Calculated properties

We ran HSE06 ΔSCF on r2SCAN+rVV10 geometries on a C atom (bonded to 3 H and N; one of 8 alike) of intact adsorbed Zr(NMe2)4 on SiO<sub>2</sub> (amorphous, 4.1 surface OH per nm²) (adsorbed at a surface density of 0.69 × 10¹⁴ per cm²) (remark: not checked against measurements; one small patch, and a learned potential made the glass; the surface is metastable, as it has a lower form; at best metastable, as a reacted form is lower) and found that its ΔBE(C 1s) relative to C bound to 3 H and N in Zr(NMe2)4(g) is -0.24 eV.